First-principles data

Calculations on the (12-1) surface plane of AgCuSn5Te7 (space group P1) with the study of adsorption in HSE06 (starting from r2SCAN's structures) (remark: on one of two sides that nearly tie) yield an energy of adsorption of CO from the Heyd–Scuseria–Ernzerhof (HSE06) functional of -0.34 eV and a HSE06-calculated ΔE_H* − ΔE_CO* of 0.44 eV.
Calculations on Ca4SSe4Sn (space group C2/m) with DFT-r2SCAN yield an electronic contribution to the dielectric constant from r2SCAN of 6.29.
With DFT-r2SCAN, we obtain for the (11-24) surface plane of Ge4WZr (space group P6_422) an electron work function of 4.27 eV.
Calculations on the (101) surface plane of GeHgS4Zn (space group I-4) with r2SCAN+rVV10 yield a semilocal IP of 6.65 eV and a semilocal electron affinity χ = E_vac − E_C of 4.41 eV.